Calculated properties

The (101) surface of AgCu5Zn4 (P4/mmm) (8.6 Å film) was studied in DFT-r2SCAN (remark: doubtful: the k-mesh, or the interpolation on it, may be too coarse), where its electronic DOS in a window of about ±0.2 eV centered on the Fermi energy equals 0.308 states/eV per atom.

Within r2SCAN+rVV10, TaNiSi (R-3m) is found to have an electronic DOS in a window of about ±0.2 eV centered on the Fermi energy of 0.513 states/eV per atom.

Within DFT-HSE06, CaIn₂Ir₄Sn₄ (001) (I-42m) (4.8 Å slab) is found to have an electronic DOS in a window of about ±0.2 eV centered on the Fermi energy of 0.688 states/eV per atom.

Within DFT-r2SCAN, the (100) surface of Mg2InBi (Pmmn) (13.3 Å film) (remark: doubtful: the cells may differ in a second way, such as a distortion that only some of them made, so their differences needn't come from the stated change) is found to have an electronic DOS in a window of about ±0.2 eV centered on the Fermi energy of 0.442 states/eV per atom.

A (101) film of Pd4Si (about 9 Å thick, with Au for the outermost Pd) was studied in DFT-HSE06, where its electronic DOS in a window of about ±0.2 eV centered on the Fermi energy equals 0.277 states/eV per atom.

Within DFT-PBEsol, MnFeS3 (P21/m) is found to have an electronic DOS in a window of about ±0.2 eV centered on the Fermi energy of 0.702 states/eV per atom, a spin polarization around the Fermi energy of -30.35 % and a maximum local spin moment of 2.177 μB.

Within r2SCAN+SOC, Mg₃Sc₃Pd₂Au (10-10) (P-62m) (6.2 Å slab) is found to have an electronic DOS in a window of about ±0.2 eV centered on the Fermi energy of 0.853 states/eV per atom.

Ag₂Te₃ (Immm) was studied in MS-PBEl, where its electronic DOS in a window of about ±0.2 eV centered on the Fermi energy equals 0.274 states/eV per atom.

Within DFT-PBEsol, a (0001) film of MoPt3Pd3 (about 9 Å thick (on the ordered crystal's own axes)) is found to have an electronic DOS in a window of about ±0.2 eV centered on the Fermi energy of 0.925 states/eV per atom.

Within mBEEF, Ru₃Co (0001) (P6₃/mmc) (8.3 Å slab) is found to have an electronic DOS in a window of about ±0.2 eV centered on the Fermi energy of 1.090 states/eV per atom.

Within DFT-r2SCAN, a slab model of the (010) surface of Ti₃Ir₂NiIn₂Al (film thickness ~13 Å, plane indexed on the ordered lattice, Mg replacing the outermost In atoms) (remark: doubtful: the average over energy may be far from the value at the Fermi level itself, and can even change the other way) is found to have an electronic DOS in a window of about ±0.2 eV centered on the Fermi energy of 0.727 states/eV per atom.

Within rMS-RPBEl, a 2D sheet of Ta₅Te₂ (I4/mmm) (N = 2 layers) is found to have an electronic DOS in a window of about ±0.2 eV centered on the Fermi energy of 0.686 states/eV per atom.

Within DFT-r2SCAN, Sc₅MnCu₄ (101) (P4/mmm) (12.5 Å slab) is found to have an electronic DOS in a window of about ±0.2 eV centered on the Fermi energy of 0.786 states/eV per atom, a spin polarization around the Fermi energy of -11.44 % and a maximum local spin moment of 3.985 μB.

Within DFT-r2SCAN, CrPt (P4/mmm) (remark: not the ground state) is found to have an electronic DOS in a window of about ±0.2 eV centered on the Fermi energy of 1.001 states/eV per atom, an average band velocity magnitude at EF of 4.301 10⁵ m/s, a spin polarization around the Fermi energy of 53.38 % and a maximum local spin moment of 2.515 μB. In the lab, CrPt (CuAuI type, P4/mmm) shows an ordered moment of 2.24 μB (for Cr, 300 K, atomically ordered).

Within DFT-HSE06, a slab model of the (110) surface of ScAuZnAl (ca. 9 Å thick, outermost zinc exchanged for cadmium) is found to have an electronic DOS in a window of about ±0.2 eV centered on the Fermi energy of 0.294 states/eV per atom.

Within DFT-PBEsol, Hf₄InC₂Sb (11-20) (P-6m2) (8.3 Å slab) (remark: doubtful) is found to have an electronic DOS in a window of about ±0.2 eV centered on the Fermi energy of 0.538 states/eV per atom.

anti-rutile Ti₂N (101) (10.2 Å slab) was studied in DFT-PBEsol, where its electronic DOS in a window of about ±0.2 eV centered on the Fermi energy equals 0.947 states/eV per atom.

Within rev-vdW-DF2, a 2D sheet of Bi2Te3-type In₂Te₃ (1L) is found to have an electronic DOS in a window of about ±0.2 eV centered on the Fermi energy of 0.466 states/eV per atom.

Within DFT-r2SCAN, Y₂AgSe (Cmcm) is found to have an electronic DOS in a window of about ±0.2 eV centered on the Fermi energy of 0.504 states/eV per atom.

Within HSE03+SOC, CaMgLa2 (P4/mmm) is found to have an electronic DOS in a window of about ±0.2 eV centered on the Fermi energy of 0.772 states/eV per atom and an average band velocity magnitude at EF of 2.802 10⁵ m/s.

A slab model of the (0001) surface of Pt₂Cu (ca. 13 Å thick, outermost platinum exchanged for nickel) was studied in DFT-PBEsol (remark: doubtful), where its electronic DOS in a window of about ±0.2 eV centered on the Fermi energy equals 1.554 states/eV per atom.

Within DFT-HSE06, CuO (100) (I4/m) (6.8 Å slab) is found to have an electronic DOS in a window of about ±0.2 eV centered on the Fermi energy of 0.448 states/eV per atom.

Within DFT-r2SCAN, Hf₃Mn₂Ir (110) (P4/mmm) (8.9 Å slab) is found to have an electronic DOS in a window of about ±0.2 eV centered on the Fermi energy of 0.572 states/eV per atom, a spin polarization around the Fermi energy of -52.19 % and a maximum local spin moment of 3.349 μB.

ordered MoSi₀.₅Ge₁.₅ (010) (Cm) (6.5 Å slab) was studied in DFT-HSE06, where its electronic DOS in a window of about ±0.2 eV centered on the Fermi energy equals 0.516 states/eV per atom.

YZrAs (P4/nmm) was studied in AM05, where its electronic DOS in a window of about ±0.2 eV centered on the Fermi energy equals 0.925 states/eV per atom.

PrTiGe (100) (P4/nmm) (4.0 Å slab) was studied in PBEsol+U (remark: doubtful), where its electronic DOS in a window of about ±0.2 eV centered on the Fermi energy equals 0.881 states/eV per atom.

The (10-10) surface of LuPdAl (P-62m) (12.4 Å film) was studied in DFT-PBEsol (remark: doubtful), where its electronic DOS in a window of about ±0.2 eV centered on the Fermi energy equals 0.738 states/eV per atom.

Within DFT (LDA), the (10-10) surface of ZrNi2Sn (P63/mmc) (11.0 Å film) is found to have an electronic DOS in a window of about ±0.2 eV centered on the Fermi energy of 0.802 states/eV per atom.

Within DFT-r2SCAN, TiNb₂Ru₆Al₃ (001) (Immm) (12.9 Å slab) is found to have an electronic DOS in a window of about ±0.2 eV centered on the Fermi energy of 0.390 states/eV per atom.

Within DFT-HSE06, La₂Zr₃Zn₂ (11-20) (R3m) (7.6 Å slab) is found to have an electronic DOS in a window of about ±0.2 eV centered on the Fermi energy of 0.883 states/eV per atom.

PtAu₃ (11-20) (R-3m) (7.1 Å slab) was studied in DFT-HSE06 (remark: doubtful), where its electronic DOS in a window of about ±0.2 eV centered on the Fermi energy equals 0.322 states/eV per atom.

orthorhombic SrCuO₂ (100) (3.6 Å slab) was studied in r2SCAN+D3(BJ)-ATM, where its electronic DOS in a window of about ±0.2 eV centered on the Fermi energy equals 0.281 states/eV per atom.